Crystal & Symmetry & System & Method & Result \\
\hline
CeFe₂Si₂ & I4/mmm & - & SevenNet-l3i5 (machine-learned potential) & minimum optical phonon frequency ω$_{min}$ at the Γ point (imaginary modes negative) 132.8 cm-1 \\
monoclinic In$_{2}$AlGaAs$_{2}$Sb$_{2}$ & Pm & -1.5% biaxial strain in the (001) plane & GGA-PBEsol & minimum optical phonon frequency ω$_{min}$ at the Γ point (imaginary modes negative) 38.94 cm-1 \\
tetragonal intermetallic Mg$_{2}$Pd & I4/mmm & - & PET-OMat-S (machine-learned potential) & minimum optical phonon frequency ω$_{min}$ at the Γ point (imaginary modes negative) 162.0 cm-1 \\
tetragonal intermetallic NiCuIn$_{4}$ & P4/mmm & at 1.5 GPa & GGA-PBEsol & minimum optical phonon frequency ω$_{min}$ at the Γ point (imaginary modes negative) 77.53 cm-1 \\
monoclinic Cu$_{2}$Ga$_{2}$STe$_{3}$ & C2 & -1% biaxial strain in the (001) plane & HSE & minimum optical phonon frequency ω$_{min}$ at the Γ point (imaginary modes negative) 60.46 cm-1 \\
InGa5As3Sb3 & P3m1 & +1.6% biaxial strain in the (0001) plane & N12 & minimum optical phonon frequency ω$_{min}$ at the Γ point (imaginary modes negative) 34.53 cm-1 \\
rhombohedral CdLa$_{2}$SiO$_{6}$ & R-3 & - & MACE-MPA-0 (machine-learned potential) & minimum optical phonon frequency ω$_{min}$ at the Γ point (imaginary modes negative) 93.42 cm-1 \\
orthorhombic Sc$_{4}$AsP$_{2}$Te & Cmmm & - & HISS & minimum optical phonon frequency ω$_{min}$ at the Γ point (imaginary modes negative) 108.6 cm-1 \\
tetragonal Zn$_{2}$SnSiAs$_{4}$ & I-42m & at 0.5 GPa & DFT-LDA & minimum optical phonon frequency ω$_{min}$ at the Γ point (imaginary modes negative) 63.98 cm-1 \\
hexagonal intermetallic PdSn & P6$_{3}$/mmc & - & r²SCAN & minimum optical phonon frequency ω$_{min}$ at the Γ point (imaginary modes negative) 104.4 cm-1; phonon-induced electrical resistivity parallel to the basal plane at room temperature 10.46 μΩ·cm; phonon-limited resistivity along the c axis at room temperature 19.39 μΩ·cm; total EPC strength λ 0.529; electron mean free path (EMFP) at room temperature 8.624 nm \\
monoclinic Cs$_{5}$K$_{3}$S$_{2}$Se$_{2}$ & Cm & -2.4% uniaxial strain along [100] & GGA-PBEsol & minimum optical phonon frequency ω$_{min}$ at the Γ point (imaginary modes negative) 33.61 cm-1; orientationally averaged electronic relative permittivity ε$_{r}$,∞ 3.561; long-wavelength refractive index n$_{∞}$ averaged over polarisation directions 1.887 \\
trigonal thallium sodium silver selenide (TlNaAg$_{2}$Se$_{2}$) & P-3m1 & - & PET-MAD-S 1.6 (machine-learned potential) & minimum optical phonon frequency ω$_{min}$ at the Γ point (imaginary modes negative) 11.04 cm-1 \\
tetragonal Sr$_{2}$Cd$_{2}$SiGe & P4mm & - & HSE & minimum optical phonon frequency ω$_{min}$ at the Γ point (imaginary modes negative) 76.04 cm-1 \\
wurtzite GaAs & P63mc & +3% biaxial strain in the (11-20) plane, other dimensions held & HSE & minimum optical phonon frequency ω$_{min}$ at the Γ point (imaginary modes negative) 65.11 cm-1 \\
rhombohedral In$_{5}$Al$_{2}$As$_{4}$P$_{3}$ & R3m & - & GGA-PBEsol & minimum optical phonon frequency ω$_{min}$ at the Γ point (imaginary modes negative) 27.90 cm-1 \\
K₂RbH₂F & I4/mmm, No. 139 & biaxially strained by -0.75% in the (001) plane & GGA-PBEsol & minimum optical phonon frequency ω$_{min}$ at the Γ point (imaginary modes negative) 61.35 cm-1; orientationally averaged electronic relative permittivity ε$_{r}$,∞ 2.604; long-wavelength refractive index n$_{∞}$ averaged over polarisation directions 1.614; optical birefringence (extraordinary minus ordinary) 0.004 \\
tetragonal intermetallic MoPt$_{2}$Cu & P4/mmm & - & GGA-PBEsol & minimum optical phonon frequency ω$_{min}$ at the Γ point (imaginary modes negative) 99.03 cm-1 \\
tetragonal La$_{2}$AsS & P4/mmm & - & DFT-LDA & minimum optical phonon frequency ω$_{min}$ at the Γ point (imaginary modes negative) 85.03 cm-1 \\
hexagonal vanadium nitride (V$_{3}$N) & P6$_{3}$22 & - & HSEsol & minimum optical phonon frequency ω$_{min}$ at the Γ point (imaginary modes negative) -70.28 cm-1 \\
tetragonal BaSrTa$_{2}$N$_{2}$Se$_{4}$ & I4mm & - & GGA-PBEsol & minimum optical phonon frequency ω$_{min}$ at the Γ point (imaginary modes negative) -52.00 cm-1 \\
orthorhombic sodium indium iodide (Na$_{2}$InI$_{3}$) & Immm & - & PET-MAD-S 1.6 (machine-learned potential) & minimum optical phonon frequency ω$_{min}$ at the Γ point (imaginary modes negative) 26.00 cm-1 \\
orthorhombic Al$_{2}$PSb & Pmc2$_{1}$ & +2.4% uniaxial strain along [001], other dimensions held & r²SCAN & minimum optical phonon frequency ω$_{min}$ at the Γ point (imaginary modes negative) 60.79 cm-1 \\
tetragonal intermetallic Ca$_{2}$AuCu & P4/mmm & - & rev-vdW-DF2 & minimum optical phonon frequency ω$_{min}$ at the Γ point (imaginary modes negative) 60.88 cm-1 \\
L12 NbIr$_{3}$ & - & - & PET-OMAD-S (machine-learned potential) & minimum optical phonon frequency ω$_{min}$ at the Γ point (imaginary modes negative) 136.5 cm-1 \\